DFT results

Q: What does DFT (PBEsol) give for AgIrS2 (P-3m1)?
A: The ΔH<sub>f</sub> is -0.2 eV per atom.

Q: What does BLYP+D3(BJ) give for tetragonal ordered CdSe<sub>0.125</sub>Te<sub>0.875</sub> (P-4m2, No. 115)?
A: The ΔH<sub>f</sub> is -0.3 eV per atom.